Computed values

## clean (0001) surface of cobalt, surface Co atom (bonded to 9 Co, and to Cl and Mo of the adsorbate; 0.3 Å above the adsorbate-free surface's top heavy atom) beside the adsorbed product of the step MoO2Cl* → MoO2* + Cl* (earlier: MoO2Cl2 dissociates at its bond to Cl), coverage 1.19 per nm²
PBEsol ΔSCF on r²SCAN+rVV10 geometries results
remark: its lab check passed, but had no case like this; the product may have lower forms; about the mean of a spin-split line
cobalt 2p3/2 core-electron binding energy shift (ΔCEBE) from the same level in the substrate: -0.20 eV

## clean Si-Co-Si trilayer-terminated CoSi2(111), surface Co atom (bonded to 7 Si, and to Zn of the adsorbate; 0.6 Å below the adsorbate-free surface's top heavy atom) beside reacted ZnMe2 (split into CH3Zn (on Co) and CH3 (on Si)), coverage 0.91 per nm²
RPBE ΔSCF on r²SCAN+rVV10 geometries results
remark: its lab check passed, but had no case like this; other products may be lower
cobalt 2p3/2 core-electron binding energy shift (ΔCEBE) from the same level in the substrate: -0.15 eV